Calculated properties

[RPBE] Cu diffusion in bulk hcp Ru (remark: the same calculation in r2SCAN missed its lab check): energy of Cu in the substitutional position above its ground-state configuration there = 0.00 eV, energy of the Cu–vacancy complex on Ru sites above the most stable Cu configuration there = 2.45 eV
[PBE0-D3(BJ)] the gas-phase reaction In(guan) → In + guan, guan: N,N'-diisopropyl-2-dimethylamidoguanidinato (remark: not checked against measurements; spin-orbit coupling is treated only roughly): bond dissociation enthalpy at 298 K = 306.7 kJ/mol, ΔS of reaction at T = 298 K and p = 1 bar = 139 J/(mol K)
[ωB97M-V//ωB97X-D3(BJ)] ion-pair production in the gas phase (e + SiF(NH2)3 → Si(NH2)3⁺ + F⁻ + e) (remark: not checked against measurements): thermochemical onset at 0 K = 8.98 eV
[r2SCAN+rVV10] otherwise H-covered 4H-SiC(0001) with bilayer steps, reaction SiH2(g) → SiH2* (addition to dangling bonds; the Si atom bridges the two sites) at an atom of a step's edge and a top atom bonded to it (bare C and bare Si), 2.62 nm² cell (remark: not checked against measurements; a structure isn't fully relaxed): reaction energy relative to the separated reactants = -3.57 eV
[RPBE//rev-vdW-DF2] reaction RhCp(CO)2* → Rh(CO)2* + (Cp)* on Rh(111) precovered with 5.7 NH per nm², 1.57 nm² of surface per periodic cell (remark: the barrier may be too high, as the path starts above the reactants' lowest state; DFT didn't follow the whole path; the clean surface's value is doubtful; it binds differently on the clean surface): transition-state energy relative to that on the clean surface, both referenced to the gas phase = 1.49 eV
[transition-state theory on r2SCAN-D4//PBE0-D3(BJ)] gas-phase reaction Ga(NEt2)3 + H2S → Ga(NEt2)2(SH) + HNEt2 (remark: not checked against measurements; the reactants first form a complex; the barrier from the reactants' complex may be much higher): log10 of the reaction frequency per molecule (s⁻¹) in 100 Pa of co-reactant at 200 °C = 3.1, log10 of the reaction frequency per molecule (s⁻¹) in 100 Pa of co-reactant at 300 °C = 2.8, log10 of the reaction frequency per molecule (s⁻¹) in 100 Pa of co-reactant at 400 °C = 2.7
[B3LYP-D4/C-PCM] intermediate of the aqueous Al(OH)2(H2O)-NHAl(OH)2(H2O) + H2PO4⁻ reaction (Al–N cleavage, AlN cluster model), 3 further explicit waters, etchant at 1 mol/L, a path on which the metal first binds the new group; at this point: with the bond whole and a new group other than water on the metal: Al–N_LG distance (LG: leaving group) = 1.939 Å
[harmonic transition-state theory on optB88-vdW//rev-vdW-DF2] elementary step SiCl2N(C(CH3)(NCH(CH3)2))(CH(CH3)2)* → SiClN(C(CH3)(NCH(CH3)2))(CH(CH3)2)* + Cl* over NiSi2(111) with Si termination (remark: the same calculation in rev-vdW-DF2 missed its lab check on barriers): log10(k_1/s⁻¹), forward step, T = 200 °C = 8.0, log10(k_1/s⁻¹), forward step, T = 300 °C = 8.7, log10(k_1/s⁻¹), forward step, T = 400 °C = 9.2, log10 of the reverse rate coefficient in s⁻¹ per surface site at 300 °C, for unit coverages of the reacting species = 6.2
[r2SCAN+rVV10] otherwise clean Si(001)-2×1, with one P atom in the nearest like top site that isn't bonded to the site, reaction GeH3* → GeH2* + H* (decomposition of an adsorbed fragment; the group's H moves to a surface Si atom that is three or more bonds from its site, and its Ge atom bonds to a surface P atom that is two bonds from its site) at the two atoms of one dimer (Si-GeH3 and Si-H), 2.36 nm² cell (remark: a bare dimer is flat rather than buckled in some state): zero-point energy correction to the reaction energy = 0.01 eV
[r2SCAN+rVV10] hydroxylated monoclinic HfO2(-111) with terminal and bridging OH densities of 2.3 and 2.3 nm⁻² respectively, band of the bend of OH bonded to Hf (one mode per cell) at the reacting site before the step O-H* + SiMe2(NMe2)2 → O-SiMe2(NMe2)* + HNMe2, cell covering 1.3 square nanometres (remark: not checked against measurements): integrated IR absorption intensity per cell, polarised along the surface normal = 26 km/mol
[ωB97X-D3(BJ)] gaseous ZnCl(OCH2CF3), name: chloro(2,2,2-trifluoroethoxo)zinc: ZPE correction = 1.327 eV
[HSE06 on r2SCAN+rVV10 geometries] noncentrosymmetric orthorhombic Pca2₁ polymorph of ZrO2, (111) orientation, +1% biaxial strain, uniform P reversal, +P → tetragonal → -P (remark: not checked against measurements): energy barrier for polarization reversal = 37.4 meV per formula unit